Simulation summary

- BaSrAg$_{2}$S$_{2}$Se (#8): BLYP (remark: doubtful: it includes the strain energy of another functional's geometry) ΔH$_{mix}$ relative to Ba$_{2}$Ag$_{2}$S$_{2}$Se (C2/m) and Sr$_{2}$Ag$_{2}$S$_{2}$Se (C2/m) 5.410 meV atom⁻¹